DFT results

rev-vdW-DF2 run on the reaction Rh(acac)(CO)2* + O* → Rh(CO)2* + CH3C(O)2CHC(CH3)O* on Rh(111) precovered with 5.1 O per nm², 1.57 nm² cell, acac: acetylacetonate (remark: the barrier may be too low, as DFT didn't follow the whole path; DFT didn't follow the whole path) finished: d(Rh–O) at the transition state for the bond being cleaved = 2.08 Å, d(C–O) at the transition state for the incipient bond = 1.71 Å, ν_imag of the transition state (magnitude, slab frozen) = 326 cm⁻¹, net Bader charge of the adsorbate at the transition state = -0.78 e, E_ZPE(TS) − E_ZPE(IS) = -0.06 eV